DFT results

Formula  Symmetry  System  Theory  Remark  Result
RuAl  Pm-3m  dissolved Sn, rich limits set by the pure elements or spontaneous vacancies, ignoring other compounds  PBEsol on r2SCAN geometries  the same calculation in r2SCAN missed its lab check; may not be converged with the cell's size; this route is in doubt  equilibrium activation energy of diffusion by Ru vacancies, from its most stable site (Ru-rich) 5.32 eV; equilibrium activation energy of diffusion by Ru vacancies, from its most stable site (Al-rich) 2.82 eV
RuTi  Pm-3m  dissolved Co, rich limits set by the pure elements or spontaneous vacancies, ignoring other compounds  optB86b-vdW on r2SCAN geometries  the same calculation in r2SCAN missed its lab check; this route is in doubt  equilibrium activation energy of diffusion by Ru vacancies, from its most stable site (Ru-rich) 6.85 eV; equilibrium activation energy of diffusion by Ti vacancies, from its most stable site (Ru-rich) 4.78 eV; equilibrium activation energy of diffusion by Ru vacancies, from its most stable site (Ti-rich) 5.05 eV; equilibrium activation energy of diffusion by Ti vacancies, from its most stable site (Ti-rich) 9.10 eV